First-principles data

Crystal  Symmetry  Theory  Remark  Highest-frequency Γ mode without LO–TO splitting [1/cm]
Ag2LaInSi  I4mm  GGA-PBEsol  without LO-TO splitting  301